Q: What does RPBE-D3//r2SCAN+rVV10 give for (benzene)(1,3-cyclohexadiene)ruthenium adsorbed on amorphous SiO2 with 4.1 Si-CH3 per nm² (coverage 0.69 × 10¹⁴ cm⁻², molecular state) (remark: not checked against measurements; one small patch, and a learned potential made the glass)?
A: The adsorption energy E$_{ads}$ (negative = exothermic) is -0.62 eV.

Task: estimate the rev-vdW-DF2//r2SCAN+rVV10 result for AlMe2Cl adsorbed on bare Ge(100), with buckled dimers (p(2×2)) (coverage 0.78 × 10¹⁴ cm⁻², molecular state) (remark: the same calculation in r2SCAN+rVV10 missed its lab check; counts from the monomer, though the vapour can be largely dimers; at best metastable, as a reacted form is lower in r2SCAN+rVV10).
Answer: adsorption energy E$_{ads}$ (negative = exothermic) -1.28 eV

Task: estimate the ωB97M-V//r2SCAN+rVV10 result for EtI adsorbed on bare monoclinic WO3(001) (coverage 0.92 × 10¹⁴ cm⁻², molecular state) (remark: not checked against measurements).
Answer: adsorption energy E$_{ads}$ (negative = exothermic) -0.82 eV

Task: estimate the r2SCAN+rVV10//rev-vdW-DF2 result for CO(ads) on (Co,Si)-terminated CoSi(100) (Si precoverage = 13.7 atoms/nm²) (1.17 nm² of surface per periodic cell) (remark: the same calculation in rev-vdW-DF2 missed its lab check on clean surfaces; an adsorbed state may be short-lived; the slab's lower magnetic state isn't used).
Answer: E$_{ads}$ (negative if bound) -0.52 eV and E$_{ads}$ − E$_{ads}$(clean surface), positive if weaker 1.74 eV

Task: estimate the r2SCAN+rVV10//rev-vdW-DF2 result for TaF3 adsorbed on Si-terminated TaSi2(10-12) (remark: the same calculation in rev-vdW-DF2 missed its lab check; some starts fell apart, so it may be short-lived).
Answer: E$_{ads}$ (negative if bound) -3.44 eV and energy of formation from Ta(s), HF(g) and H$_{2}$(g) -4.12 eV

Q: What does rev-vdW-DF2//r2SCAN+rVV10 give for PH$_{3}$ on a-HfO$_{2}$ with 6.7 F per nm² (coverage 0.84 × 10¹⁴ cm⁻², molecular state) (remark: not checked against measurements; one small patch, and a learned potential made the glass; the surface is metastable, as it has a lower form; a bond of the surface opens)?
A: The adsorption energy E$_{ads}$ (negative = exothermic) is -0.75 eV.

Task: estimate the rev-vdW-DF2//r2SCAN+rVV10 result for H$_{2}$ on clean anatase TiO$_{2}$(101) (coverage 0.86 × 10¹⁴ cm⁻², molecular state).
Answer: adsorption energy E$_{ads}$ (negative = exothermic) -0.12 eV

Task: estimate the rev-vdW-DF2//r2SCAN+rVV10 result for WF$_{6}$/hydroxylated β-Ga$_{2}$O$_{3}$(010) with terminal and bridging OH coverages of 5.8 and 5.8 nm⁻² respectively (coverage 0.73 × 10¹⁴ cm⁻², molecular state) (remark: not checked against measurements; at best metastable, as a reacted form is lower in r2SCAN+rVV10; a bond of the surface opens).
Answer: adsorption energy E$_{ads}$ (negative = exothermic) -0.71 eV

Task: estimate the RPBE//rev-vdW-DF2 result for atomic Cl adsorbed on Mo(321) (remark: the same calculation in rev-vdW-DF2 missed its lab check).
Answer: E$_{ads}$ (negative if bound) -4.27 eV and energy of formation from HCl(g) and H$_{2}$(g) -2.07 eV

Task: estimate the rev-vdW-DF2//r2SCAN+rVV10 result for atomic N adsorbed on fluorinated bixbyite In2O3(111), with 3.4 bridging F per nm² (θ = 0.56 nm⁻²) (remark: not checked against measurements; the gap nearly closes, so it's sensitive to the cell and method; a bond of the surface opens).
Answer: adsorption energy E$_{ads}$ (negative = exothermic) -2.22 eV and E(adsorbate/surface) − E(surface) − ½E(N$_{2}$) 2.94 eV

Task: estimate the r2SCAN+rVV10//rev-vdW-DF2 result for SiH$_{3}$I adsorbed on the Si-terminated (112) surface of tetragonal WSi$_{2}$ (remark: the same calculation in rev-vdW-DF2 missed its lab check).
Answer: E$_{ads}$ (negative if bound) -0.52 eV and ΔE$_{form}$ with SiH$_{4}$, HI and H$_{2}$ gases as the energy reference -1.22 eV

Task: estimate the RPBE//rev-vdW-DF2 result for ScCl$_{3}$ adsorbed on the Al/Sc termination of Al$_{3}$Sc(111) (remark: the same calculation in rev-vdW-DF2 missed its lab check).
Answer: E$_{ads}$ (negative if bound) -1.82 eV and energy of formation from Sc(s), HCl(g) and H$_{2}$(g) -6.21 eV

Task: estimate the rev-vdW-DF2 result for WOCl$_{4}$ adsorbate on the clean (110) surface of tungsten (coverage 0.88 × 10¹⁴ cm⁻², molecular state) (remark: the same calculation in r2SCAN+rVV10 missed its lab check; partly dissociated, with a bond stretched by over 18%; at best metastable, as a reacted form is lower in r2SCAN+rVV10).
Answer: adsorption energy E$_{ads}$ (negative = exothermic) -4.74 eV

Q: What does r2SCAN+rVV10 give for Ta(NMe2)5 adsorbed on bare MgO(100) (coverage 0.71 per nm², intact) (remark: not checked against measurements)?
A: The adsorption energy E$_{ads}$ (negative = exothermic) is -0.94 eV.

Task: estimate the HSE06-D3//r2SCAN+rVV10 result for ZnCl2 adsorbed on hydroxylated wurtzite ZnO(10-10), with 3.0 terminal OH, 3.0 bridging OH and 3.0 H2O per nm² (coverage 0.75 per nm², intact) (remark: not checked against measurements; a bond of the surface opens).
Answer: adsorption energy E$_{ads}$ (negative = exothermic) -2.21 eV

Task: estimate the r2SCAN+rVV10 result for NO adsorbate on the clean (111) surface of rhodium (coverage 1.01 × 10¹⁴ cm⁻², molecular state) (remark: this method missed its lab check).
Answer: adsorption energy E$_{ads}$ (negative = exothermic) -2.69 eV

Task: estimate the RPBE-D3//r2SCAN+rVV10 result for acetone adsorbed on amorphous Al2O3 with 7.2 OH per nm² (coverage 0.90 × 10¹⁴ cm⁻², molecular state) (remark: not checked against measurements; one small patch, and a learned potential made the glass; the surface is metastable, as it has a lower form).
Answer: adsorption energy E$_{ads}$ (negative = exothermic) -0.97 eV

Q: What does optB88-vdW//rev-vdW-DF2 give for EtCpH adsorbed on Ni/Si-terminated NiSi(111) (EtCpH: 1-ethylcyclopentadiene) (remark: the same calculation in rev-vdW-DF2 missed its lab check)?
A: The E$_{ads}$ (negative if bound) is -2.02 eV and the energy of formation from CH$_{4}$(g) and H$_{2}$(g) is 5.06 eV.

Q: What does r2SCAN+rVV10//rev-vdW-DF2 give for CO adsorbed on the Ru(10-15) surface with 8.9 preadsorbed CO per nm² (1.35 nm² of surface per periodic cell) (remark: the same calculation in rev-vdW-DF2 missed its lab check on clean surfaces; the layer rearranges into a higher form than its reference, and a lower one may exist; the search may have missed a lower arrangement of the layer)?
A: The E$_{ads}$ (negative if bound) is -2.04 eV and the E$_{ads}$ − E$_{ads}$(clean surface), positive if weaker is 0.36 eV.

Q: What does RPBE-D3//r2SCAN+rVV10 give for Ta(NtBu)(NEt2)3 adsorbed on bare monoclinic ZrO2(-111) (coverage 0.56 per nm², intact) (remark: not checked against measurements; at best metastable, as a reacted form is lower in r2SCAN+rVV10)?
A: The adsorption energy E$_{ads}$ (negative = exothermic) is -2.29 eV.

Task: estimate the HSE06-D3//r2SCAN+rVV10 result for CF$_{2}$ on Si$_{0.5}$Ge$_{0.5}$(100) where every dimer has OH on its Si atom and H on its Ge atom, these alternating sides along the row (coverage 0.82 × 10¹⁴ cm⁻², molecular state) (remark: not checked against measurements; one random arrangement of the alloy; at best metastable, as a reacted form is lower in r2SCAN+rVV10).
Answer: adsorption energy E$_{ads}$ (negative = exothermic) -0.33 eV

Q: What does rev-vdW-DF2 give for NMe3 adsorbed on bare CoSi2(111), ending in a Si-Co-Si trilayer (coverage 0.91 per nm², intact) (remark: not checked against measurements)?
A: The adsorption energy E$_{ads}$ (negative = exothermic) is -1.25 eV.

Q: What does HSE06-D3//r2SCAN+rVV10 give for CF$_{4}$/Cu$_{2}$O(111), clean surface (coverage 0.81 × 10¹⁴ cm⁻², molecular state) (remark: not checked against measurements; the surface is metastable, as it has a lower form)?
A: The adsorption energy E$_{ads}$ (negative = exothermic) is -0.19 eV.

Q: What does r2SCAN+rVV10 give for C$_{2}$H$_{4}$/TiN(100), clean surface (coverage 0.86 × 10¹⁴ cm⁻², molecular state) (remark: this method missed its lab check)?
A: The adsorption energy E$_{ads}$ (negative = exothermic) is -0.54 eV.